DFT results

potassium cadmium antimonide (KCd₂Sb₂) (space group I4/mmm); r2SCAN+rVV10; formation energy per atom: -0.30 eV/atom
copper indium telluride (CuInTe₂) (space group I4̄2d); DFT (r2SCAN); r2SCAN electronic dielectric constant: 11.76 [expt.: electronic permittivity 9.3]
intermetallic HfWRe (space group Imma); DFT (r2SCAN); B0: 254 GPa
low-pressure Mg₃BN₃, Al at an interstitial site; the study of a defect (r2SCAN, against HSE06's band edges); defect formation energy E_f (EF at midgap, most favorable chemical potentials): 1.96 eV; energy to form the interstitial from its elemental reservoir at a mid-gap Fermi level: 1.00 eV